compound  case  theory  remark  result
Al2O3(0001) (α phase, clean surface)  C atom (in C3H9Si; bonded to 3 H and Si; one of 3 alike) of the adsorbed product of the step SiMe3(NMe2) → SiMe3* + NMe2*, coverage 0.73 per nm²  PBEsol ΔSCF on r2SCAN+rVV10 geometries  not checked against measurements; the product may have lower forms  C 1s core-level shift (CLS) from the C site with 3 H and one Si as nearest neighbors in an isolated DMATMS molecule -1.53 eV
gas-phase dissociative electron attachment e⁻ + ZrH(NHMe)3 → ZrH(NHMe)2 + NHMe⁻  -  B2GP-PLYP-D3(BJ)//ωB97X-D3(BJ)  not checked against measurements  thermochemical threshold Eth(0 K) 3.82 eV
amorphous InGaZnO4 (cooled at 270 K/ps)  O atom (bonded to 1 In, 1 Ga and 2 Zn; to 1 In, 1 Ga and 1 Zn without the defect; 3.95 Å from the defect) at an O vacancy holding one H (charge +1; as H on metal; the missing O was bonded to 1 In, 1 Ga and 2 Zn; nearest metals Ga at 1.9 Å, Zn at 2.0 Å, In at 2.1 Å, Zn at 2.6 Å and Ga at 3.5 Å)  LAK on r2SCAN geometries  such values missed their lab check; a learned potential made the glass  oxygen-17 quadrupolar coupling C_Q 1.39 MHz
IrH(PF3)4 adsorbed on Si-terminated IrSi(011) (axes b < a < c) precovered with 5.1 Cl per nm²  1.57 nm² cell  RPBE//rev-vdW-DF2  the same calculation in rev-vdW-DF2 missed its lab check on clean surfaces; it binds differently on the clean surface  change in E_ads with respect to the pristine surface (positive = less strongly bound) -0.35 eV
Ir(EtCp)(cod) adsorbed on Ir(111) precovered with 1.2 (EtCp) per nm²  1.61 nm² cell, cod: 1,5-cyclooctadiene  optB88-vdW//rev-vdW-DF2  the same calculation in rev-vdW-DF2 missed its lab check on clean surfaces; it binds differently on the clean surface  change in E_ads with respect to the pristine surface (positive = less strongly bound) -0.18 eV
HCOO adsorbate on the Mo(110) slab with a pre-existing adlayer of 2.3 Cp rings/nm²  1.75 nm² cell  rev-vdW-DF2  this method missed its lab check on clean surfaces  ΔE_form with H2O, CH4 and H2 gases as the energy reference -0.26 eV
gas-phase reaction IrCl(cod) + SiH4 → IrH(cod) + SiH3Cl  cod: 1,5-cyclooctadiene  CCSD(T)//PBE0-D3(BJ)  not checked against measurements  enthalpy change of the reaction at 298 K 51.6 kJ/mol
bare Pt(111) surface  HfCl4 adsorbed on a full inhibitor layer of acetic acid (bound by AcOH → C2H3O2* + ½ H2; 7.2 per nm²), 1.67 nm² cell, gas at 10 Pa  transition-state theory on r2SCAN+rVV10  not checked against measurements; with estimated vibrations  log10 θ_mol,eq (fractional, non-reactive) at 250 °C -10.0
aminated monoclinic HfO2(001) (3.8 bridging NH2/nm², 3.8 bridging OH/nm²) after adsorption of 5.7 HCl/nm²  removal of one surface atom as HfCl4(g), 1.05 nm² cell  rev-vdW-DF2//r2SCAN+rVV10  not checked against measurements; a rebuilt layer, which a real surface needn't reach; an upper bound; the starting surface has a lower form  lowest removal energy found among the sites, with any ligands supplied by the surface 4.04 eV
amorphous SiO2 with 4.1 OH/nm²  reaction [C7H17NO2Si]H* + Ru(EtCp)2 → [C7H17NO2Si]Ru(EtCp)* + EtCpH (Ru(EtCp)2 = bis(ethylcyclopentadienyl)ruthenium) at a full inhibitor layer of (3-aminopropyl)triethoxysilane (bound by APTES + H* → SiC7H18NO2* + C2H6O; 1.4 per nm²), less one molecule per cell,, 1.45 nm² cell  optB88-vdW//r2SCAN+rVV10  not checked against measurements; one patch of a glass that a learned potential made; other bonds change too; the separated products may be too high; the slab has a lower form  energy of the separated products relative to the separated reactants 2.31 eV
bare Ru(0001) surface  reaction Si(OH)(OtBu)3 → C12H27O4Si* + H* (by O-H scission; Si(OH)(OtBu)3 = tris(tert-butoxy)(hydroxy)silane), 1.01 nm² cell  RPBE//r2SCAN+rVV10  not checked against measurements  reaction energy with the products still adsorbed and the surface annealed, referenced to the separated reactants 0.59 eV
reaction AlCl2(OCH2CF3)(g) + e⁻ → AlCl2⁺(g) + OCH2CF3(g) + 2e⁻  -  PBE0-D3(BJ)//ωB97X-D3(BJ)  not checked against measurements  thermochemical threshold Eth(0 K) 12.67 eV